First-principles data

1. ZrWO4 (space group Pc): LDA (remark: doubtful: it includes the strain energy of another functional's geometry) formation energy per atom -3.09 eV atom⁻¹
2. Cd2Be2SSe3 (space group Amm2): PBEsol formation energy per atom -0.65 eV atom⁻¹
3. Y3Zr (space group Pmm2): HSE06 (remark: doubtful: it includes the strain energy of another functional's geometry) formation energy per atom 0.10 eV atom⁻¹
4. Ti2TaCu3 (space group Pmmm): LDA formation energy per atom -0.01 eV atom⁻¹
5. tetragonal magnesium mercury sulfide MgHgS2 (space group No. 115): r2SCAN formation energy per atom -0.92 eV atom⁻¹
6. tetragonal calcium titanium vanadium oxide CaTiV2O8 (space group No. 119): PBEsol formation energy per atom -2.66 eV atom⁻¹
7. orthorhombic sodium palladium oxide Na2Pd3O4 (space group No. 71): r2SCAN+rVV10 formation energy per atom -1.02 eV atom⁻¹
8. tetragonal Mg-Pd-Au compound MgPdAu6 (space group No. 139): TM formation energy per atom -0.23 eV atom⁻¹